{"compound": "Au1 Cl5 Fr2", "space_group": "No. 123", "system": "fixed Fr2CuCl5 cell", "method": "GGA-PBEsol", "lowest q = 0 optical phonon frequency ν_opt (minus sign if imaginary) [cm⁻¹]": 39.10}
{"compound": "Ca1 Mg1 Se2", "space_group": "No. 160", "method": "PET-MAD-S 1.6 (machine-learned potential)", "lowest q = 0 optical phonon frequency ν_opt (minus sign if imaginary) [cm⁻¹]": 105.1}
{"compound": "Hf1 Nb5 Pd2", "space_group": "No. 71", "system": "biaxially strained by -1% in the (100) plane", "method": "r²SCAN", "lowest q = 0 optical phonon frequency ν_opt (minus sign if imaginary) [cm⁻¹]": 71.27}
{"compound": "HfTa2C3", "space_group": "P-3m1", "method": "GGA-PBEsol", "lowest q = 0 optical phonon frequency ν_opt (minus sign if imaginary) [cm⁻¹]": 83.42}
{"compound": "Ge1 Mg2 Se4", "space_group": "No. 227", "system": "under 1.5 GPa pressure", "method": "LDA", "lowest q = 0 optical phonon frequency ν_opt (minus sign if imaginary) [cm⁻¹]": 40.37}
{"compound": "cadmoselite (cadmium selenide)", "system": "biaxially strained by -0.5% in the (10-10) plane", "expt.": "unstrained CdSe (P63mc): thermal conductivity = 0.063 W/(cm K) (300 K); unstrained CdSe (hexagonal, P63mc): thermal conductivity = 6.9 W/(m K) (single crystal, along c); unstrained CdSe (hexagonal, point group 6mm, P63mc): thermal conductivity = 6.2 W/(m K) (single crystal, in the basal plane, 293 K)", "method": "r²SCAN", "lowest q = 0 optical phonon frequency ν_opt (minus sign if imaginary) [cm⁻¹]": 33.26, "mean κ_lat (T = 300 K) [W/m·K]": 7.569, "lattice contribution to the thermal conductivity normal to the c axis at 300 K [W/m·K]": 7.439, "c-axis κ_lat at 300 K [W/m·K]": 7.829, "κl,avg (300 K, no isotope scattering) [W/m·K]": 7.748}
{"compound": "Hf2 Te6 Ti1", "space_group": "No. 164", "method": "r²SCAN+D3(BJ)", "lowest q = 0 optical phonon frequency ν_opt (minus sign if imaginary) [cm⁻¹]": 18.39}
{"compound": "Al3 As1 In3 P5", "space_group": "No. 8", "method": "GGA-PBEsol", "lowest q = 0 optical phonon frequency ν_opt (minus sign if imaginary) [cm⁻¹]": 53.87}
{"compound": "As1 In4 P3", "space_group": "No. 221", "system": "ε_[110] = -1%, uniaxial", "method": "GFN1-xTB (tight binding)", "lowest q = 0 optical phonon frequency ν_opt (minus sign if imaginary) [cm⁻¹]": 31.06}
{"compound": "Sr2CdCl6", "space_group": "P-31m", "system": "at 1.5 GPa", "method": "rev-vdW-DF2", "lowest q = 0 optical phonon frequency ν_opt (minus sign if imaginary) [cm⁻¹]": -55.05}
{"compound": "δ-Al3Ni2", "space_group": "P-3m1", "system": "-3% uniaxial strain along [11-20], other dimensions held", "method": "GGA-PBEsol", "lowest q = 0 optical phonon frequency ν_opt (minus sign if imaginary) [cm⁻¹]": 210.1}
{"compound": "Al1 Pd1 Te4", "space_group": "No. 12", "system": "biaxially strained by -1.6% in the (001) plane", "method": "r²SCAN", "lowest q = 0 optical phonon frequency ν_opt (minus sign if imaginary) [cm⁻¹]": 65.91}
{"compound": "Hf1 O6 Sc2 Zn1", "space_group": "No. 146", "method": "GGA-PBEsol", "lowest q = 0 optical phonon frequency ν_opt (minus sign if imaginary) [cm⁻¹]": 110.6, "average ε∞": 4.758, "n_avg (long-wavelength limit, mean over directions)": 2.181, "Δn (ne − no)": -0.078}
{"compound": "Hg1 O6 Ru1 Sr2", "space_group": "No. 12", "system": "fixed Sr2RuZnO6 cell", "method": "MACE-MPA-0 (machine-learned potential)", "lowest q = 0 optical phonon frequency ν_opt (minus sign if imaginary) [cm⁻¹]": -82.09}
{"compound": "ZnPd5As", "space_group": "P4/mmm", "method": "r²SCAN", "lowest q = 0 optical phonon frequency ν_opt (minus sign if imaginary) [cm⁻¹]": 84.86}
{"compound": "Au1 La1 O2 S1", "space_group": "No. 4", "system": "biaxially strained by -3.6% in the (001) plane", "method": "HSE12", "lowest q = 0 optical phonon frequency ν_opt (minus sign if imaginary) [cm⁻¹]": 50.34}
{"compound": "Fe3 O1 Pd1", "space_group": "No. 221", "system": "fixed Fe3PdN cell", "method": "r²SCAN", "lowest q = 0 optical phonon frequency ν_opt (minus sign if imaginary) [cm⁻¹]": 102.3}
{"compound": "At6 F3 La1 Sc2", "space_group": "No. 8", "method": "HSE06+D3(BJ)", "lowest q = 0 optical phonon frequency ν_opt (minus sign if imaginary) [cm⁻¹]": 49.46}
{"compound": "K3HF2", "space_group": "P-3m1", "method": "LDA", "lowest q = 0 optical phonon frequency ν_opt (minus sign if imaginary) [cm⁻¹]": 89.99}
{"compound": "O6 Pb1 Sn1 Ti2", "space_group": "No. 99", "method": "GGA-PBEsol", "lowest q = 0 optical phonon frequency ν_opt (minus sign if imaginary) [cm⁻¹]": 31.05, "average ε∞": 6.812, "n_avg (long-wavelength limit, mean over directions)": 2.610, "Δn (ne − no)": -0.063}
{"compound": "HfSi5C6", "space_group": "R3", "system": "+3% biaxial strain in the (0001) plane, other dimensions held", "method": "r²SCAN", "lowest q = 0 optical phonon frequency ν_opt (minus sign if imaginary) [cm⁻¹]": 122.1, "average ε∞": 8.022, "n_avg (long-wavelength limit, mean over directions)": 2.832, "Δn (ne − no)": 0.061}
{"compound": "Ag1 F2 Na1", "space_group": "No. 11", "system": "ε_[100] = +1%, uniaxial", "method": "r²SCAN", "lowest q = 0 optical phonon frequency ν_opt (minus sign if imaginary) [cm⁻¹]": 66.73, "average ε∞": 2.845, "n_avg (long-wavelength limit, mean over directions)": 1.687}
{"compound": "BaWF6", "space_group": "R-3m", "method": "PET-MAD-S 1.6 (machine-learned potential)", "lowest q = 0 optical phonon frequency ν_opt (minus sign if imaginary) [cm⁻¹]": -39.79}
{"compound": "In1 Mg2 Zr1", "space_group": "No. 123", "method": "r²SCAN", "lowest q = 0 optical phonon frequency ν_opt (minus sign if imaginary) [cm⁻¹]": 90.20}
{"compound": "Al1 Nb1", "space_group": "No. 63", "method": "PET-OMat-S (machine-learned potential)", "lowest q = 0 optical phonon frequency ν_opt (minus sign if imaginary) [cm⁻¹]": 120.2}
{"compound": "Sr3InO", "space_group": "Pm-3m", "system": "+2% biaxial strain in the (001) plane", "method": "r²SCAN", "lowest q = 0 optical phonon frequency ν_opt (minus sign if imaginary) [cm⁻¹]": 77.73, "300 K lattice-scattering resistivity in the basal plane [μΩ·cm]": 65.88, "ρc (phonon-limited, 300 K) [μΩ·cm]": 54.38, "electron-phonon interaction constant lambda": 0.391, "electron mean free path λ (300 K) [nm]": 4.836}
{"compound": "Nb1 O4 Ti1", "space_group": "No. 119", "system": "ε_[001] = -1%, uniaxial", "method": "GGA-PBEsol", "lowest q = 0 optical phonon frequency ν_opt (minus sign if imaginary) [cm⁻¹]": 130.5}
{"compound": "Rh2ZnIn", "space_group": "P4/mmm", "system": "on the lattice of Rh2ZnAl", "method": "r²SCAN", "lowest q = 0 optical phonon frequency ν_opt (minus sign if imaginary) [cm⁻¹]": 170.0}
{"compound": "C1 Ga1 Ta1 Ti1", "space_group": "No. 164", "system": "biaxially strained by -1.5% in the (0001) plane", "method": "MACE-MPA-0 (machine-learned potential)", "lowest q = 0 optical phonon frequency ν_opt (minus sign if imaginary) [cm⁻¹]": 73.30}
{"compound": "Cl6 Cs2 Li1 Sc1", "space_group": "No. 164", "method": "PET-OMat-S (machine-learned potential)", "lowest q = 0 optical phonon frequency ν_opt (minus sign if imaginary) [cm⁻¹]": 30.57}
{"compound": "Pt4 Ru1", "space_group": "No. 87", "method": "r²SCAN", "lowest q = 0 optical phonon frequency ν_opt (minus sign if imaginary) [cm⁻¹]": 109.6}
{"compound": "WNi4Al3", "space_group": "I4/mmm", "method": "HSE06", "lowest q = 0 optical phonon frequency ν_opt (minus sign if imaginary) [cm⁻¹]": 78.98}